Computed values

* monoclinic ZrO2 (P21/c), vacancy of Zr, charge -1, spin 1/2, about C1 symmetry, nucleus: Zr with 7 O at 2.06 to 2.28 Å, 5.8 Å from the atom with the most spin: PBEsol on HSE06 geometries (remark: the state is in doubt) e²qQ/h (⁹¹Zr) -25.8 MHz, atomic spin population (Voronoi partitioning) 0.001 electrons
* ordered Hf0.5Zr0.5O2 (No. 7), La at the Zr position, polar orthorhombic phase, Hf and Zr in alternate (001) planes, charge +2, spin 3/2, about C1 symmetry, nucleus: Zr with 7 O at 2.01 to 2.26 Å, 2.2 Å from the atom with the most spin: r2SCAN on HSE06 geometries (remark: a lower, rearranged state exists; the ground state is unsure; the defect's images may have set the spin's place) e²qQ/h (⁹¹Zr) 31.1 MHz, atomic spin population (Voronoi partitioning) -0.024 electrons